{"compound": "cesium zinc manganese fluoride Cs₂ZnMnF₆", "space_group": "Fm3̄m", "method": "r2SCAN+U", "nearest neighbours (Zn–F) [Å]": 2.09, "nearest neighbours (Mn–F) [Å]": 2.18, "nearest neighbours (Cs–F) [Å]": 3.02}
{"compound": "Co₆OF₁₁", "space_group": "C2", "method": "r2SCAN+U", "nearest neighbours (Co–O) [Å]": 1.74, "nearest neighbours (Co–F) [Å]": 1.99}
{"compound": "C₁₂H₁₇NO₇", "space_group": "C2", "method": "r2SCAN+rVV10", "nearest neighbours (H–N) [Å]": 1.02, "nearest neighbours (C–H) [Å]": 1.09, "nearest neighbours (C–O) [Å]": 1.21}
{"compound": "Ta-Co compound Ta₃Co", "space_group": "Pm3̄n", "method": "r²SCAN", "nearest neighbours (Ta–Ta) [Å]": 2.53, "nearest neighbours (Ta–Co) [Å]": 2.83}
{"compound": "V₄O₇F₅", "space_group": "P1", "method": "r2SCAN+U", "nearest neighbours (V–O) [Å]": 1.61, "nearest neighbours (V–F) [Å]": 1.88}
{"compound": "calcium iridium arsenide CaIr₂As₂", "space_group": "P4/nmm", "method": "r²SCAN", "nearest neighbours (Ir–As) [Å]": 2.42, "nearest neighbours (Ca–As) [Å]": 3.23}
{"compound": "Hf-Ta-Fe compound HfTaFe₄", "space_group": "F4̄3m", "method": "r²SCAN", "nearest neighbours (Fe–Fe) [Å]": 2.45, "nearest neighbours (Hf–Fe) [Å]": 2.88, "nearest neighbours (Ta–Fe) [Å]": 2.88}
{"compound": "lead gallium chloride PbGa₂Cl₆", "space_group": "C2/c", "method": "r2SCAN+rVV10", "nearest neighbours (Ga–Cl) [Å]": 2.16, "nearest neighbours (Pb–Cl) [Å]": 2.69}
{"compound": "ruthenium hafnium silicide Ru₂HfSi", "space_group": "P4/mmm", "method": "r²SCAN", "nearest neighbours (Ru–Hf) [Å]": 2.66, "nearest neighbours (Ru–Si) [Å]": 2.66}
{"compound": "ZnGe(PO₄)₂", "space_group": "C2/m", "method": "r²SCAN", "nearest neighbours (P–O) [Å]": 1.50, "nearest neighbours (Ge–O) [Å]": 1.83, "nearest neighbours (Zn–O) [Å]": 1.90}
{"compound": "lanthanum copper silicide La₂CuSi₃", "space_group": "Fmmm", "method": "r²SCAN", "nearest neighbours (Cu–Si) [Å]": 2.31, "nearest neighbours (La–Si) [Å]": 3.23}
{"compound": "SrZr₃O₄F₆", "space_group": "Fm3̄m", "method": "r²SCAN", "nearest neighbours (Zr–O) [Å]": 2.13, "nearest neighbours (Zr–F) [Å]": 2.18, "nearest neighbours (Sr–O) [Å]": 2.53}
{"compound": "rubidium lanthanum gold sulfide RbLa₂AuS₄", "space_group": "Cmcm", "method": "r2SCAN+rVV10", "nearest neighbours (Au–S) [Å]": 2.51, "nearest neighbours (La–S) [Å]": 2.87, "nearest neighbours (Rb–S) [Å]": 3.25}
{"compound": "Eu2ThH8", "space_group": "Immm", "method": "r²SCAN", "nearest neighbours (H–H) [Å]": 2.25, "nearest neighbours (Th–H) [Å]": 2.30, "nearest neighbours (Eu–H) [Å]": 2.35}
{"compound": "C₁₄H₁₀Cl₂N₂", "space_group": "P2₁/c", "method": "r2SCAN+rVV10", "nearest neighbours (C–H) [Å]": 1.08, "nearest neighbours (C–N) [Å]": 1.29, "nearest neighbours (C–C) [Å]": 1.38, "nearest neighbours (C–Cl) [Å]": 1.74}
{"compound": "Y2Rh3PdGa4", "space_group": "P-4m2", "method": "r²SCAN", "nearest neighbours (Rh–Ga) [Å]": 2.43, "nearest neighbours (Pd–Ga) [Å]": 2.48, "nearest neighbours (Y–Ga) [Å]": 3.19}